Computed values

With GGA-PBEsol, we obtain for Cu₂TlCsF₄ (space group I222, no. 23) an electron effective mass m* of 1.29 m_0. Calculations on Rb₂SiAsP (space group Ima2, no. 46) with r2SCAN meta-GGA yield an electron effective mass m* of 0.67 m_0. With MN15-L, we obtain for Mo₂Se₃Te (space group R3m, no. 160) an electron effective mass m* of 0.74 m_0. With r2SCAN meta-GGA, we obtain for In2Ga3P5 (space group Imm2) (+0.8% biaxial strain in the (100) plane) an electron effective mass m* of 0.10 m_0. Calculations on cubic sodium metatantalate with mBJ+SOC yield an electron effective mass m* of 0.52 m_0. With GAM, we obtain for Sc₂SnSe₂Te₂ (space group Imm2, no. 44) an electron effective mass m* of 0.56 m_0. Calculations on LaTaO4 (space group Pbca) (-1.2% biaxial strain in the (001) plane) with rev-vdW-DF2 yield an electron effective mass m* of 0.52 m_0. With r2SCAN meta-GGA, we obtain for Ga₂Se₂Te (space group I4₁md, no. 109) (under biaxial strain of +1% in the (100) plane) (remark: doubtful) an electron effective mass m* of 0.42 m_0. Calculations on C₁₀H₂₄P₂O₄ (space group C2/m, no. 12) (2 GPa) with DFT-LDA yield an electron effective mass m* of 2.47 m_0. Calculations on Ti₂Ba₃O₇ (space group Imm2, no. 44) (biaxially strained by -3% in the (010) plane, cell otherwise fixed) with LDA+U yield an electron effective mass m* of 0.64 m_0. Calculations on MgHgS₂ (space group R3m, no. 160) with AM05 yield an electron effective mass m* of 0.12 m_0. Calculations on delafossite CuAlO2 (space group R-3m) (-1% uniaxial strain along [0001]) with LAK yield an electron effective mass m* of 0.73 m_0. With GGA-PBEsol, we obtain for Au₂AgCsSe₂ (space group C2/m, no. 12) (biaxially strained by +1.6% in the (001) plane, cell otherwise fixed) (remark: doubtful) an electron effective mass m* of 0.35 m_0. With rVV10, we obtain for Zr₄Te₃SeH₄I₄ (space group R3m, no. 160) an electron effective mass m* of 0.71 m_0. Calculations on coesite (silicon(IV) oxide) (ε_[001] = -1.6%, uniaxial) with r2SCAN meta-GGA yield an electron effective mass m* of 0.47 m_0. Experiment gives SiO2 (amorphous) an electron mass of 0.5 m_e (film, tunnelling effective mass, thermally grown thin oxide, Fowler-Nordheim tunnelling). With r2SCAN+D3(BJ), we obtain for Hf3TiS8 (space group R-3m) an electron effective mass m* of 0.62 m_0. With TASK, we obtain for HgLi₂SiSTe₃ (space group Cm, no. 8) (remark: doubtful) an electron effective mass m* of 0.24 m_0. With vdW-DF-cx, we obtain for Na3NO3Se (space group R3c) an electron effective mass m* of 0.45 m_0. Calculations on HfBi₂BaO₆ (space group R3, no. 146) ([0001]–[11̄00] shear strain: +0.75%) with r2SCAN meta-GGA (remark: doubtful) yield an electron effective mass m* of 0.87 m_0. With HSE06 hybrid DFT, we obtain for SrPb2SnTe4 (space group P4/mmm) (+2.25% shear strain between [110] and [001]) an electron effective mass m* of 0.15 m_0. Calculations on Ti₂Al₂O₇ (space group C2/m, no. 12) with TASK yield an electron effective mass m* of 1.88 m_0. With GGA-PBEsol, we obtain for VNbCu₆Te₈ (space group P4̄m2, no. 115) an electron effective mass m* of 1.13 m_0. Calculations on C₁₀H₁₀Cl₂CdN₆O₂ (space group P1̄, no. 2) (biaxially strained by +2.4% in the (001) plane, cell otherwise fixed) with rVV10 (remark: doubtful) yield an electron effective mass m* of 4.35 m_0. With r2SCAN meta-GGA, we obtain for SnIn₄S₄ (space group Pa3̄, no. 205) (lattice fixed to that of In₄SnSe₄) an electron effective mass m* of 0.17 m_0. Calculations on CoCsS₂ (space group R3m, no. 160) (lattice fixed to that of CsIrS₂) with rVV10 yield an electron effective mass m* of 0.65 m_0. Calculations on IrKS₂ (space group P3̄m1, no. 164) with r2SCAN meta-GGA yield an electron effective mass m* of 0.45 m_0. With HSE06 hybrid DFT, we obtain for CaMgAsO4F (space group C2/c) an electron effective mass m* of 0.47 m_0. With rVV10, we obtain for C₁₈H₄I₄N₄S₄ (space group P1̄, no. 2) (2 GPa) (remark: doubtful) an electron effective mass m* of 0.99 m_0. With optB88-vdW, we obtain for Al₈PAs₃Sb₄ (space group C2, no. 5) (uniaxially strained by +1.5% along [010], zero transverse strain) an electron effective mass m* of 0.34 m_0. Calculations on BaO₆Br₂ (space group C2/c, no. 15) with GGA-PBEsol (remark: doubtful: two programs disagree under PBEsol) yield an electron effective mass m* of 1.45 m_0. With r2SCAN+D3(BJ), we obtain for C₁₈H₁₅BrF₃NO (space group P1, no. 1) an electron effective mass m* of 2.11 m_0. With DFT-LDA, we obtain for B-tantalum(V) oxide (remark: doubtful) an electron effective mass m* of 1.81 m_0.